Calculated properties

In2Bi2Se5 (P-3m1) by r2SCAN meta-GGA (remark: doubtful: it includes the strain energy of another functional's geometry) -> energy of formation -0.48 eV per atom
Y3Co7Au2 (R-3m) by r2SCAN meta-GGA -> density of states within about 0.4 eV of the Fermi level 0.789 states/eV per atom, spin polarisation near the Fermi level -50.32 %, largest spin moment on one atom 1.721 μB
Ga$_{2}$CoHf (Cmcm, no. 63) by DFT (PBEsol) (remark: without LO-TO splitting) -> top optical phonon 274 cm⁻¹
C$_{28}$H$_{12}$F$_{4}$N$_{4}$O$_{2}$S$_{2}$ (P-1, no. 2), at p = 2 GPa by r2SCAN+D3(BJ) (remark: doubtful: the cell isn't fully relaxed) -> hole mass (harmonic mean over directions) 1.060 m_e